Computed values

formula, symmetry, system, theory, result
CoAgCu4, "P4mm, no. 99", "neutral Ag antisite on the Co site (Ag_Co), 54-atom simulation cell", DFT-PBEsol, density of states within about 0.4 eV of the Fermi level 0.579 states/eV per atom; spin polarisation near the Fermi level -47.38 %; net spin moment of the cell 12.03 μB; largest spin moment on one atom 1.567 μB
Sc8As3Te3Se, "R-3m, no. 166", -, mBEEF, density of states within about 0.4 eV of the Fermi level 0.524 states/eV per atom
TiNbMo2, Fm-3m, "neutral Nb vacancy, 32-atom cell", DFT (r2SCAN), density of states within about 0.4 eV of the Fermi level 1.001 states/eV per atom
CoPt2Al4, "R-3m, no. 166", "neutral native Al interstitial (Al_i), 28-atom simulation cell", hybrid DFT (HSE06), density of states within about 0.4 eV of the Fermi level 0.241 states/eV per atom; spin polarisation near the Fermi level 7.51 %; net spin moment of the cell 4.355 μB; largest spin moment on one atom 1.609 μB
1T-ZrTe2, P-3m1, -, vdW-DF3-opt1, density of states within about 0.4 eV of the Fermi level 0.343 states/eV per atom
HfNi6Sn, "P4/mmm, no. 123", "neutral missing Sn atom (V_Sn), 32-atom simulation cell", DFT (r2SCAN), density of states within about 0.4 eV of the Fermi level 0.854 states/eV per atom
Ba4Ga3Ge, Pmm2, "neutral Ge-on-Ga antisite (site 2 of 3), 32-atom cell", DFT (r2SCAN), density of states within about 0.4 eV of the Fermi level 0.755 states/eV per atom
La2RhSi3, "P6/mmm, no. 191", -, optB88-vdW, density of states within about 0.4 eV of the Fermi level 0.462 states/eV per atom
MgFeBi2O6, R3, "Sn substituting for Bi (site 2 of 2), 1 in 8", hybrid DFT (HSE06), density of states within about 0.4 eV of the Fermi level 0.003 states/eV per atom; net spin moment of the cell 17 μB; largest spin moment on one atom 4.137 μB
Pd5CuAs, P4/mmm, -, r2SCAN+D3(BJ)-ATM, density of states within about 0.4 eV of the Fermi level 0.556 states/eV per atom
Ni2PtAgCu4, "Pmm2, no. 25", -, HSE03, density of states within about 0.4 eV of the Fermi level 0.468 states/eV per atom; energy of mixing from Ni3AgCu4 and Pt3AgCu4 in the Pmm2 structure 59.11 meV/atom
AgCuGa, P-6m2, -, optPBE-vdW, density of states within about 0.4 eV of the Fermi level 0.295 states/eV per atom
CsCl-type RhIn, -, -, BEEF-vdW, density of states within about 0.4 eV of the Fermi level 0.503 states/eV per atom
YSc7, Fm-3m, "La substituting for Y, 1 in 4", r2SCAN+SOC, density of states within about 0.4 eV of the Fermi level 1.732 states/eV per atom
Ti10AuSb5, "C2, no. 5", -, AM05, density of states within about 0.4 eV of the Fermi level 0.973 states/eV per atom
Ti3Cr3Si2, R32, -, DFT (LDA), density of states within about 0.4 eV of the Fermi level 1.198 states/eV per atom
Ba3Au3Ag2, "P21/m, no. 11", -, r2SCAN+SOC, density of states within about 0.4 eV of the Fermi level 0.445 states/eV per atom
Ti5Al2C2N, R-3m, "Nb substituting for Ti (next to 3 C), 1 in 20", DFT-PBEsol, density of states within about 0.4 eV of the Fermi level 0.380 states/eV per atom
MgLaPd2, "R-3m, no. 166", "neutral missing Pd atom (V_Pd), 64-atom simulation cell", r2SCAN+SOC, density of states within about 0.4 eV of the Fermi level 0.446 states/eV per atom
SrAgSi, "P63/mmc, no. 194", -, rev-vdW-DF2, density of states within about 0.4 eV of the Fermi level 0.703 states/eV per atom
Nb2W3Mo2, "R-3m, no. 166", -, r2SCAN+SOC, density of states within about 0.4 eV of the Fermi level 0.441 states/eV per atom
Sc4Ru3Co, I4/mmm, -, DFT (r2SCAN), density of states within about 0.4 eV of the Fermi level 0.751 states/eV per atom
SrMgIrGe2, "I-4m2, no. 119", "neutral native Ge interstitial (Ge_i), 25-atom simulation cell", optB88-vdW, density of states within about 0.4 eV of the Fermi level 0.456 states/eV per atom
HfTe2, "P-3m1, no. 164", "neutral interstitial F atom (F_i), biaxial ε∥ = -2.4% on (0001), 27 atoms/cell", r2SCAN+rVV10, density of states within about 0.4 eV of the Fermi level 0.237 states/eV per atom